Simulation summary

Formula	Symmetry	Functional	Enthalpy of formation [eV atom⁻¹]
Y3Cu2Au	P4/mmm	r2SCAN	-0.45
Cu$_{2}$Ni$_{5}$Pt$_{2}$	C2/m	r2SCAN	-0.05
Ag$_{3}$La$_{6}$N	P2$_{1}$/c	r2SCAN	-0.41
FeIrZr$_{2}$	Fm$\bar{3}$m	r2SCAN	-0.55
Ca2FeIr3Ge4	P-4m2	r2SCAN	-0.55
O$_{6}$TlV$_{2}$	C2/m	r2SCAN	-2.09
As$_{4}$Ni$_{3}$Sr$_{2}$Zn	P$\bar{4}$m2	r2SCAN	-0.70
LaN$_{4}$Sr$_{2}$Ta	Pmn2$_{1}$	r2SCAN	-1.38
Ni3In2S2	R-3m	r2SCAN	-0.49
RhRu$_{2}$Ta	P4/mmm	r2SCAN	-0.35
RbCrUO6(OH)·H2O	P21/c	r2SCAN	-2.08
BiNpO4	P4/mmm	r2SCAN	-2.43
rubidium hexafluororuthenate(V) (RbRuF$_{6}$)	R$\bar{3}$m	r2SCAN	-2.39
La$_{3}$Rh$_{4}$Si$_{4}$	I$\bar{4}$3m	r2SCAN	-0.99
InIrRhTi	F$\bar{4}$3m	r2SCAN	-0.68
AlMnPt	P6$_{3}$/mmc	r2SCAN	-0.83